Computed values

1. Rb3EuSb2O6 (space group P-3m1): r²SCAN shifted to the HSE06 gap theoretical absorption threshold measured from the band-gap energy 0.27 eV, direct absorption edge (α = 10 μm⁻¹) 2.81 eV, direct contribution to the absorption coefficient at 589 nm 0.00 per μm, ideal PCE at 0.5 μm absorber thickness (direct transitions only) 6.1 %
2. orthorhombic Co14NiPd (space group Amm2): r2SCAN n(Co 3d) per atom summed over filled states 7.8, occupied Co 3d band center relative to the Fermi level -2.73 eV, n(Ni 3d) per atom summed over filled states 8.8, occupied Ni 3d band center relative to the Fermi level -2.37 eV, n(Pd 4d) per atom summed over filled states 9.3, occupied Pd 4d band center relative to the Fermi level -4.22 eV
3. monoclinic Ca2Pt2Ag (space group C2/c): r2SCAN volume 21 Å³/atom
4. triclinic C6H10NNaO9S (space group P-1): HSE06 theoretical E_g (direct) 3.35 eV, theoretical band gap in the presence of spin-orbit coupling 3.35 eV
5. orthorhombic Y4ZnTe3 (space group Cmmm): r²SCAN+rVV10 n(Y 4d) per atom summed over filled states 2.3, occupied Y 4d band center relative to the Fermi level -2.44 eV, n(Zn 3d) per atom summed over filled states 9.9, occupied Zn 3d band center relative to the Fermi level -6.99 eV, n(Te 5s) per atom summed over filled states 1.6, occupied Te 5s band center relative to the Fermi level -12.44 eV
6. HfFe4Zn (space group F-43m): r2SCAN D(E_F) with spin-orbit interaction 1.23 per eV per atom, atomization energy per atom with SOC 4.38 eV/atom
7. orthorhombic C3H10Mn2N2Se2 (space group Cmc2_1): r²SCAN+rVV10 rate of change of the band gap with pressure -68.2 meV/GPa, theoretical band gap volume deformation potential 1.63 eV, theoretical volume deformation potential of the minimum direct band gap 1.53 eV, d(log moment)/d(log volume) 0.10, incompressibility K 23.9 GPa
8. tetragonal Sc5Ru4Au (space group P4/mmm): r2SCAN wavelength of the dip in R(λ) 610 nm, reflectance at the dip 41 %
9. monoclinic BaLaF5 (space group C2/c): r2SCAN elastic modulus c11 113 GPa, elastic modulus c12 38.2 GPa, elastic modulus c13 54.3 GPa, elastic modulus c22 115 GPa, elastic modulus c23 49.4 GPa, elastic modulus c33 84.5 GPa
10. hexagonal HfNi2Zn (space group P6_3/mmc): r2SCAN ΔE_f -0.4 eV/atom
11. tetragonal Sr2Pd3SnGe4 (space group P-4m2): r2SCAN imaginary part of the interband dielectric function at 0.5 eV 85, imaginary part of the interband dielectric function at 0.75 eV 44, imaginary part of the interband dielectric function at 1 eV 25, imaginary part of the interband dielectric function at 1.25 eV 20, imaginary part of the interband dielectric function at 1.5 eV 18, imaginary part of the interband dielectric function at 2 eV 15
12. Sr4AlRuO8 (space group Cmmm): r2SCAN bulk modulus B 134 GPa
13. orthorhombic V4C2As (space group Pnma): r2SCAN average QTAIM atomic volume of V 9.3 Å³, average QTAIM atomic volume of C 11.1 Å³, average QTAIM atomic volume of As 18.6 Å³
14. cubic ZrTaMnFe (space group F-43m): r2SCAN n(Fe 3d) per atom summed over filled states 6.9, occupied Fe 3d band center relative to the Fermi level -1.92 eV
15. triclinic C18H38N4O8 (space group P-1): r²SCAN+rVV10 average QTAIM charge of C 0.43 e, average QTAIM charge of H 0.20 e, average QTAIM charge of O -1.28 e, average QTAIM charge of N -1.26 e
16. LaY2SnC (space group P4/mmm): r2SCAN density of states at the Fermi level 0.46 per eV per atom